DFT results

Formula	Case	Method	Remark	XPS chemical shift of In 3d5/2 from the substrate component [eV]
bare non-crystalline InGaZnO4	In atom (bonded to O of the surface) of adsorbed InCp (with a ligand detached from its metal), at a coverage of 0.86/nm²	HSE06 ΔSCF on r2SCAN+rVV10 geometries	its lab check passed, but had no case like this; one small patch, and a learned potential made the glass; partly dissociated, with a bond stretched by over 18%	0.58